Cs2KPuBr5 (Cmc21); r²SCAN+U; magnetic moment at the Pu site: 5.59 μB
SrTa2F11 (Ibam); DFT (r2SCAN); magnetic moment at the Ta site: 0.20 μB
Ti3MoRu (Cmcm); DFT (r2SCAN); magnetic moment at the Mo site: -0.06 μB; magnetic moment at the Ru site: -0.06 μB
Cr4OF11 (P1); r²SCAN+U; magnetic moment at the O site: -0.40 μB
KMnInF6 (P-31c); r²SCAN+U; magnetic moment at the Mn site: 4.28 μB
K4Pu3ZrTe8 (R-3m); r²SCAN+rVV10; magnetic moment at the Pu site: 5.12 μB; magnetic moment at the Zr site: 0.21 μB
Ni4IrPd3 (I4/mmm); DFT (r2SCAN); magnetic moment at the Ni site: 0.99 μB; magnetic moment at the Ir site: 0.98 μB
Ce4N2Se3 (Pnma); DFT (r2SCAN); magnetic moment at the N site: -0.04 μB